Q: What does r2SCAN give for La3Ni2In7 (Cmmm)?
A: The σ_abs/V for a small spherical nanoparticle in water at λ = 400–700 nm is 19 μm²/μm³ and the σ_abs/V for a small spherical nanoparticle in water at λ = 700–1350 nm is 5.6 μm²/μm³.

Task: estimate the r2SCAN result for CsK3ZnBi2 (P6_3/mmc).
Answer: bandgap (r2SCAN, SOC not included) 0.98 eV

Task: estimate the HSE06 result for K2AuAlCl6 (C2).
Answer: computed bandgap 5.31 eV

Q: What does r2SCAN give for Nb3WMn4 (Pmmm)?
A: The L* value is 84, the CIELAB a* is -1, the CIELAB b* is 3 and the chroma (C*_ab) is 3.

Q: What does r2SCAN give for Na4In3GaS8 (R-3m)?
A: The 5s-projected electron count per In site in the occupied bands is 0.9, the occupied In 5s band centre relative to the VBM is -5.57 eV, the 5p-projected electron count per In site in the occupied bands is 1.6, the 4s-projected electron count per Ga site in the occupied bands is 1.0, the occupied Ga 4s band centre relative to the VBM is -6.19 eV and the 4p-projected electron count per Ga site in the occupied bands is 1.7.

Q: What does r2SCAN+rVV10 give for La4SiSb2 (I-42d)?
A: The average Bader volume per La atom is 25.3 Å3, the average Bader volume per Si atom is 35.6 Å3 and the average Bader volume per Sb atom is 40.9 Å3.

Q: What does r2SCAN+rVV10 give for CsHgTaCl6 (P312)?
A: The electron DOS mass m_de is 12 mₑ, the effective density of states in the conduction band at 300 K is 1.1e+21 cm⁻³, the energy difference between the first and second conduction bands is 0.00 eV, the m_h* is 14 mₑ, the valence-band density-of-states effective mass is 12 mₑ and the hole effective density of states (Nv) at 300 K is 1e+21 cm⁻³.

Task: estimate the r2SCAN+rVV10 result for CsRbNpCl6 (P-31c).
Answer: shortest Np–Cl distance 2.61 Å, shortest Rb–Cl distance 3.27 Å and shortest Cs–Cl distance 3.52 Å